Calculated properties

gas-phase dissociative ionization e⁻ + HfF4(OMe2) → HfF3(OMe2) + F⁺ + 2 e⁻
functional: r2SCAN-D4//ωB97X-D3(BJ)
remark: not checked against measurements
thermochemical threshold energy at 0 K: 24.51 eV

gas-phase dissociative ionization e⁻ + Mo(CO)4(PMe3) → Mo(CO)3(PMe3) + CO⁺ + 2 e⁻
functional: PBE0-D3(BJ)//ωB97X-D3(BJ)
remark: not checked against measurements
thermochemical threshold energy at 0 K: 15.75 eV

the gas-phase dissociative ionization e⁻ + Si(NMe2)2(NEtMe) → Si(NMe2)(NEtMe)⁺ + NMe2 + 2 e⁻
functional: r2SCAN-D4//ωB97X-D3(BJ)
remark: not checked against measurements
thermochemical threshold energy at 0 K: 9.12 eV

dissociative (e,2e) reaction of gas-phase RuHF₂ leading to neutral RuHF and the F⁺ ion
functional: ωB97M-V//ωB97X-D3(BJ)
remark: not checked against measurements; a ground state's spin is unsure
thermochemical threshold energy at 0 K: 22.23 eV

gas-phase dissociative electron attachment e⁻ + GaMe2(NHMe) → GaMe(NHMe) + CH3⁻
functional: CCSD(T)//ωB97X-D3(BJ)
remark: not checked against measurements
thermochemical threshold energy at 0 K: 3.25 eV

ion-pair production in the gas phase (e + WS₂ → WS⁺ + S⁻ + e)
functional: r2SCAN-D4//ωB97X-D3(BJ)
remark: not checked against measurements; a ground state's spin is unsure
thermochemical threshold energy at 0 K: 10.78 eV

dissociative electron attachment to gas-phase TaF₃Cl₂ yielding TaF₃Cl⁻ + Cl
functional: r2SCAN-D4//ωB97X-D3(BJ)
remark: not checked against measurements
thermochemical threshold energy at 0 K: 2.60 eV

the gas-phase dissociative electron attachment e⁻ + PGMEA → CH3OCH2CHCH3 + OAc⁻, parent molecule: 1-methoxy-2-propyl acetate
functional: PBE0-D3(BJ)//ωB97X-D3(BJ)
remark: not checked against measurements
thermochemical threshold energy at 0 K: 0.55 eV

gas-phase dissociative ionization e⁻ + [InH3]2 → InH3⁺ (as loosely held pieces) + InH3 + 2 e⁻
functional: PBE0-D3(BJ)//ωB97X-D3(BJ)
remark: not checked against measurements
thermochemical threshold energy at 0 K: 10.43 eV

gas-phase electron-impact dissociative ionization e + IrOF₂ → IrF₂⁺ + O + 2e
functional: PBE0-D3(BJ)//ωB97X-D3(BJ)
remark: not checked against measurements
thermochemical threshold energy at 0 K: 14.57 eV

gas-phase dissociative ionization e⁻ + BMe3(NH3) → BMe2(NH3) + CH3⁺ + 2 e⁻
functional: B2GP-PLYP-D3(BJ)//ωB97X-D3(BJ)
remark: not checked against measurements
thermochemical threshold energy at 0 K: 13.83 eV

dissociative electron attachment to gas-phase RuOF yielding RuO⁻ + F
functional: CCSD(T)//ωB97X-D3(BJ)
remark: not checked against measurements; some of this molecule's thresholds have a large triples correction; a ground state's spin is unsure
thermochemical threshold energy at 0 K: 3.39 eV

gas-phase reaction e + BH₂(OH₂) → H₂O⁺ + BH₂ + 2e
functional: ωB97M-V//ωB97X-D3(BJ)
remark: not checked against measurements; the neutral has a lower form
thermochemical threshold energy at 0 K: 13.05 eV

the gas-phase dissociative electron attachment e⁻ + TaEtCl3 → TaCl3 + C2H5⁻
functional: ωB97M-V//ωB97X-D3(BJ)
remark: not checked against measurements; a ground state's spin is unsure; spin-contaminated
thermochemical threshold energy at 0 K: 2.89 eV

gas-phase ion-pair formation e⁻ + Ta(NtBu)(NH2) → Ta(NH2)⁻ + NtBu⁺ (rearranged) + e⁻
functional: r2SCAN-D4//ωB97X-D3(BJ)
remark: not checked against measurements
thermochemical threshold energy at 0 K: 11.44 eV

the gas-phase dissociative ionization e⁻ + GeCp(OH) → Ge(OH)⁺ + Cp + 2 e⁻
functional: ωB97M-V//ωB97X-D3(BJ)
remark: not checked against measurements
thermochemical threshold energy at 0 K: 9.54 eV